Simulation summary

1. attack by two HF(aq) on the SiN_x model cluster Si(NH2)(OH)2-N(SiH3)2 with rupture of the Si–N bond, 3 further explicit waters, etchant at 1 mol/L, its parts already together, associative path: LC-ωPBE-D3(BJ)/SMD//B3LYP-D4 (remark: this method missed its lab check; probably overstates the barrier, as another protonated group would leave first; ωB97M-V's Si-N barriers are far below those from measured etch rates) activation free energy at 25 °C (largest rise from the reactants or any earlier minimum) 34.6 kJ/mol, log10 of the pseudo-first-order Eyring rate constant per bond in s⁻¹ at 25 °C and 1 mol/L preassociated etchant 6.7